DFT results

Calculations on interstitial H in MgO in Fm-3m (charge -1) with DFT (r2SCAN) yield an average Bader charge of 4 Mg atoms 1.8 Å from the defect center of 1.67 e, an average Bader charge of 4 O atoms 2.1 Å from the defect center of -1.66 e, an average Bader charge of 7 O atoms 3.5 Å from the defect center of -1.67 e and an average Bader charge of 4 Mg atoms 3.5 Å from the defect center of 1.66 e.